Relaxed structures from a DFT study of CoCp(CO)2 adsorbed on bare amorphous InGaZnO4

They can include metastable forms and reference structures, such as a clean host or a free molecule. Learned potentials proposed many of the starting structures, and made any amorphous part.

A slab (C7CoGa12H11In12O53Zn12), relaxed in r2SCAN+rVV10 with the first 49 atoms held:
108
Lattice="10.829 0 0 0.3179 10.7511 0 0 0 32" pbc="T T F"
H 6.159 1.301 5.038
H 9.985 6.903 5
O 6.706 1.677 5.732
H 1.831 8.44 5.737
O 10.09 6.826 5.95
H 6.772 5.285 6.134
O 8.868 9.608 6.05
O 2.513 8.651 6.381
H 3.297 10.146 6.561
Zn 3.717 7.121 6.902
Zn 6.086 3.032 7.03
O 6.423 4.947 6.963
O 2.601 5.678 7.016
In 7.698 0.346 7.124
Zn 0.766 6.134 7.088
Ga 9.493 8.29 7.071
O 3.888 10.652 7.162
O 5.386 7.717 7.442
O 4.489 2.702 8.114
O 0.259 7.92 8.051
O 1.716 3.176 8.243
Zn 1.709 9.127 8.236
Ga 4.83 9.322 8.173
O 7.258 2.042 8.269
In 2.622 1.39 8.402
H 9.552 5.044 8.396
O 10.501 5.272 8.447
O 8.415 7.617 8.45
O 6.345 10.305 8.376
In 3.377 4.463 8.578
In 6.727 6.307 8.645
O 9.246 10.389 8.787
O 0.994 0.127 8.881
O 3.435 8.629 9.243
In 5.629 1.426 9.6
O 8.09 4.944 9.619
O 4.987 5.459 9.582
Ga 10.218 0.599 9.681
O 9.913 2.411 9.734
Zn 8.079 2.971 9.749
In 10.23 7.105 9.838
In 7.68 9.351 9.783
In 0.573 3.853 9.89
O 3.678 0.929 10.12
O 2.184 5.177 10.183
Zn 4.381 7.154 10.381
O 6.287 7.765 10.385
O 6.467 2.804 10.964
Zn 2.419 8.977 10.968
O 6.58 0.099 10.932
O 0.569 8.48 10.936
O 10.425 5.536 11.196
Zn 5.725 4.584 11.281
O 1.519 2.466 11.422
Ga 8.7 4.983 11.435
O 8.773 8.309 11.353
O 10.009 0.334 11.529
Ga 2.95 1.275 11.806
O 3.194 7.297 11.912
Ga 10.213 9.322 12.087
In 2.4 5.341 12.222
O 7.175 5.687 12.168
Ga 7.097 7.544 12.164
O 9.048 3.412 12.35
O 2.86 10.266 12.285
In 6.496 1.262 12.576
O 4.311 4.584 12.612
In 10.697 2.03 12.682
O 4.404 1.691 12.889
O 5.719 8.55 13.029
Zn 3.862 8.527 13.304
Ga 4.761 3.296 13.846
O 1.267 4.541 13.76
O 7.7 10.62 13.808
O 7.974 7.762 13.913
O 10.743 9.567 13.854
O 1.452 1.499 14.028
O 6.592 2.903 13.966
Zn 1.882 10.412 14.005
Ga 8.344 3.333 14.096
O 9.444 1.888 14.444
Ga 6.76 9.171 14.434
O 2.621 8.801 14.737
Zn 9.049 0.032 14.768
Zn 0.939 8.075 14.774
O 8.941 4.882 14.92
Ga 10.862 4.931 15.128
Ga 8.783 6.737 15.136
H 4.398 0.604 15.194
O 10.638 6.753 15.248
In 2.066 3.024 15.267
O 4.011 3.305 15.457
C 4.766 0.32 16.171
H 6.777 1.281 16.216
O 0.622 3.834 16.396
O 9.01 9.596 16.362
O 5.153 6.711 16.501
C 5.598 7.764 16.582
C 8.024 8.831 16.59
C 6.031 0.685 16.718
O 8.248 7.537 16.729
Co 6.211 9.375 16.653
H 3.452 9.804 16.994
C 4.405 10.291 17.14
C 6.118 0.15 18.038
C 5.24 10.192 18.302
H 6.964 0.242 18.7
H 5.006 9.648 19.203
